{"compound": "As₂Ge₂ScZr", "space_group": "P4mm, tetragonal", "method": "HSE12s", "V/N [Å³/atom]": 18.9}
{"compound": "ordered Ga₀.₄Al₀.₆P₀.₆As₀.₄", "space_group": "R3m, rhombohedral", "system": "+1% biaxial strain in the (0001) plane", "method": "GFN1-xTB (tight binding)", "V/N [Å³/atom]": 22.4}
{"compound": "Li₂MgSnTe₄", "space_group": "P2/m, monoclinic", "method": "vdW-DF2", "V/N [Å³/atom]": 30.0}
{"compound": "MgSnTe2", "space_group": "R-3m", "system": "at 2 GPa", "method": "HSE12s", "V/N [Å³/atom]": 28.1}
{"compound": "Cu₃Se₃TeV", "space_group": "R3m, rhombohedral", "method": "HSE06 hybrid DFT", "V/N [Å³/atom]": 23.6}
{"compound": "AgAl₅Pd₄", "space_group": "P4/mmm, tetragonal", "method": "OFR2", "V/N [Å³/atom]": 14.4}
{"compound": "AgPd₂Sb", "space_group": "Fm3̄m, cubic", "method": "GAM", "V/N [Å³/atom]": 17.7}
{"compound": "Au₂CaPd₃", "space_group": "Cmmm, orthorhombic", "method": "r2SCAN+SOC", "V/N [Å³/atom]": 18.9}
{"compound": "ordered Al₂Se₁.₅S₁.₅", "space_group": "Cm, monoclinic", "method": "PET-MAD-S 1.6+D3(BJ) (machine-learned potential)", "V/N [Å³/atom]": 21.2}
{"compound": "ordered PdIn₀.₅Al₀.₅", "space_group": "P4/mmm, tetragonal", "method": "N12", "V/N [Å³/atom]": 15.8}
{"compound": "PbSSe₃Sn₃", "space_group": "Amm2, orthorhombic", "method": "PET-OMat-S (machine-learned potential)", "V/N [Å³/atom]": 27.8}
{"compound": "AsHSr", "space_group": "P2₁/m, monoclinic", "system": "-1.6% biaxial strain in the (010) plane", "method": "PET-OMAD-S (machine-learned potential)", "V/N [Å³/atom]": 20.9}
{"compound": "WGe2", "space_group": "I4/mmm", "system": "+0.75% uniaxial strain along [100]", "method": "HSE06 hybrid DFT", "V/N [Å³/atom]": 15.0}
{"compound": "TaNb2Mo2Rh", "space_group": "I4mm", "system": "at 4 GPa", "method": "r2SCAN meta-GGA", "V/N [Å³/atom]": 16.2}
{"compound": "In4BSb5", "space_group": "Imm2", "system": "+1% biaxial strain in the (001) plane", "method": "DFT (PBEsol)", "V/N [Å³/atom]": 30.9}
{"compound": "Al₄GeIr₅", "space_group": "P4/mmm, tetragonal", "method": "HISS", "V/N [Å³/atom]": 13.4}